DFT results

polar o-phase (Pca21) HfO₂ (101) film with 12 layers of metal ions and vacuum on both sides, polar axis: c, supercell: 1×2, negative-to-positive face transfer: 1 O²⁻ per 73 Å²; r2SCAN+rVV10 (remark: not checked against measurements); average Bader charge per cation in cation layer 7 from the P+ surface: 2.66 e; average Bader charge per cation in cation layer 8 from the P+ surface: 2.66 e; average Bader charge per cation in cation layer 9 from the P+ surface: 2.66 e; average Bader charge per cation in cation layer 10 from the P+ surface: 2.66 e; average Bader charge per cation in cation layer 11 from the P+ surface: 2.65 e; average Bader charge per cation in cation layer 12 from the P+ surface: 2.58 e